Computed values

## bare, distorted (100) surface of cubic TaN, surface Ta atom (bonded to 5 N, and to N of the adsorbate; 0.4 Å below the adsorbate-free surface's top heavy atom; one of 2 alike) beside intact adsorbed HfCp(NMe2)3, surface coverage 0.65 nm⁻²
r²SCAN on r²SCAN+rVV10 geometries results
remark: the thin slab distorts; the surface is metastable, as it has a lower form; a bond of the surface opens
atoms-in-molecules (AIM) charge on Ta in the ground state: 1.69 e
Bader charge on core-ionised Ta, counting the hole's positive charge: 1.17 e
CLS_max − CLS_min for Ta 4f7/2 over like atoms (initial state): 0.11 eV

## pristine Ru(0001), Ta atom (bonded to 5 Cl, and to 3 Ru of the surface) of intact adsorbed TaCl5, surface coverage 0.99 nm⁻²
r²SCAN on r²SCAN+rVV10 geometries results
atoms-in-molecules (AIM) charge on Ta in the ground state: 2.00 e
Bader charge on core-ionised Ta, counting the hole's positive charge: 1.49 e
ΔN_Bader of the adsorbate (core-hole state minus ground state, overestimates charge transfer): 1.27

## bare Ta(110), surface Ta atom (bonded to 14 Ta; 2.2 Å below the surface's top heavy atom; one of 16 alike)
r²SCAN on r²SCAN+rVV10 geometries results
atoms-in-molecules (AIM) charge on Ta in the ground state: 0.13 e
Bader charge on core-ionised Ta, counting the hole's positive charge: -0.78 e

## Cu (Fm-3m), Ta on Cu's site at the intrinsic stacking fault on (111)
r2SCAN results
Bader charge on Ta at the site closest to the fault plane: 1.19 e
nearest-neighbour distance of Ta at the site closest to the fault plane: 2.582 Å
Bader charge of Ta far from the fault: 1.18 e
Ta nearest-neighbour distance far from the fault plane: 2.582 Å
V_rel (far from the fault): 8.0 Å³

## pristine Rh(111), Ta atom (bonded to 5 F, and to Rh of the surface) of intact adsorbed TaF5, surface coverage 1.01 nm⁻²
r²SCAN on r²SCAN+rVV10 geometries results
atoms-in-molecules (AIM) charge on Ta in the ground state: 2.93 e
Bader charge on core-ionised Ta, counting the hole's positive charge: 2.62 e
ΔN_Bader of the adsorbate (core-hole state minus ground state, overestimates charge transfer): 1.01

## N1 Ti1 (Fm-3m), Ta on Ti's site at the top of the slip by 1/2[1-10] on (110)
r2SCAN results
Bader charge on Ta at the site closest to the fault plane: 1.97 e
nearest-neighbour distance of Ta at the site closest to the fault plane: 2.012 Å
Bader charge of Ta far from the fault: 2.19 e
Ta nearest-neighbour distance far from the fault plane: 2.135 Å
V_rel (far from the fault): 2.7 Å³

## p(2×2) asymmetric-dimer reconstruction of clean Si(100), Ta atom (bonded to 5 N) of intact adsorbed Ta(NMe2)5, surface coverage 0.85 nm⁻²
r²SCAN on r²SCAN+rVV10 geometries results
remark: partly dissociated, with a bond stretched by over 18%; at best metastable, as a reacted form is lower; less sure, as electrons probably drifted into a level that the hole pulls down
Bader charge on core-ionised Ta, counting the hole's positive charge: 2.04 e
ΔN_Bader of the adsorbate (core-hole state minus ground state, overestimates charge transfer): 0.67

## one Ta atom on a substrate-free 1T-HfSe2 single layer with an isolated Se vacancy in the upper atomic plane of Se, adsorbed state for incidence from below
r²SCAN+rVV10 results
net Bader charge of Ta: 0.60 e
shortest Ta–Se interatomic distance: 2.45 Å
shortest Ta–Hf interatomic distance: 2.93 Å